DFT results

V$_{2}$CS$_{2}$ (P$\bar{3}$m1), 2D slab, 2-layer-thick film by r²SCAN+D3(BJ) -> electron work function 5.6 eV
Ti$_{2}$ZnSn (I4/mmm), (100) surface, film thickness 6.0 Å by DFT-r2SCAN -> electron work function 4.0 eV
Ac$_{2}$SiBr$_{2}$, neutral Si$_{\mathrm{Br}}$ in a sheet, 35-atom host supercell by DFT-r2SCAN (remark: doubtful) -> electron work function 3.8 eV
Pd$_{2}$Au$_{5}$Ag$_{2}$, (001) surface slab, with a thickness of about 8 Å, orientation given in the ordered crystal's own axes by DFT-HSE06 -> electron work function 4.7 eV